First-principles data

HISS run on InAg2BS4 (space group #82), (100) surface plane, 11.1 Å thin film finished: theoretical band gap = 2.70 eV
SG4 run on MoTa8 (space group #139) finished: theoretical band gap = 0.00 eV
mBEEF run on AgRuSrP (space group #129), (100) surface plane, 7.9 Å thin film finished: theoretical band gap = 0.00 eV
DFT-HSE06 run on InZnSr3 (space group #63) finished: theoretical band gap = 0.00 eV
optPBE-vdW run on Y2Cr2CSi2 (space group C2/m), (100) surface, 12.8 Å film finished: theoretical band gap = 0.00 eV
HSEsol run on AlY3N (space group #63), (110) surface plane, 13.6 Å thin film finished: theoretical band gap = 0.00 eV
DFT-PBEsol run on Hg3Pb3SeTe5 (space group #8) finished: theoretical band gap = 0.48 eV
DFT-HSE06 run on RhTi2Si2 (space group #127), (100) surface plane, 6.1 Å thin film finished: theoretical band gap = 0.00 eV
HISS run on Al2Cu2Ag (space group #127) finished: theoretical band gap = 0.00 eV
vdW-DF2 run on SnCs2Cl6 (space group #164), (10-10) surface plane, 6.2 Å thin film finished: theoretical band gap = 2.84 eV [measured: bulk SnCs2Cl6 (vacancy-ordered double perovskite, Fm-3m): band gap 3.9 eV]
AM05 run on ZnSc2Mg (space group #99), (110) surface plane, 4.4 Å thin film finished: theoretical band gap = 0.00 eV
DFT-PBEsol run on Pt5Co (space group #189), (10-10) surface plane, 16.4 Å thin film finished: theoretical band gap = 0.00 eV
PBEsol+DMFT run on Rh2Ga2Ge (space group C2/m) finished: theoretical band gap = 0.00 eV
DFT-r2SCAN run on MoZrTi2Se8 (space group #12), sheet, 1-layer slab finished: theoretical band gap = 0.00 eV
HSE12s run on FeAs4 (space group C2/m), (001) surface, 9.3 Å film finished: theoretical band gap = 0.00 eV
HISS run on MnAsSe (space group P21/c), (001) surface, 5.3 Å film finished: theoretical band gap = 0.00 eV